Computed values

[r2SCAN meta-GGA] TiAlN2 [I41/amd, tetragonal], bound S–vacancy pair, with the vacancy on the Ti site,, S neighboring 2 N, after a single Al hop from its own site to one normally held by Ti: shortest S-N distance = 1.68 Å, distance of S from the nearest ideal Al site (a vacated one) = 1.14 Å